Calculated properties

* monoclinic HfO2 (P21/c), Sn on Hf's site next to interstitial Cu, charge -1, atom: Sn with 6 O at 2.09 to 2.68 Å and 1 Cu at 2.42 Å, part of the defect: r2SCAN ΔSCF (remark: such values missed their lab check, which had only other elements) Sn 3d BE shift referenced to the tin-on-hafnium defect with charge 0 -2.08 eV, initial-state contribution to the Sn 3d core-level shift relative to substitutional Sn on the Hf site in charge state 0 -1.69 eV, Sn 3d XPS shift due to final-state effects (referenced to tin substituting for hafnium in the 0 charge state) -0.39 eV